{"compound": "L12 Fe3Ni", "space_group": "Pm-3m", "method": "rev-vdW-DF2", "remark": "doubtful: it includes the strain energy of another functional's geometry", "ΔH_mix from the Fm-3m end members Fe and Ni [meV atom⁻¹]": -1.516}